Calculated properties

- TiVO4 [I41md]: rSCAN (remark: doubtful: it includes the strain energy of another functional's geometry) E_mix (ref. VO2 and TiO2, both Pnnm) 23.19 meV/atom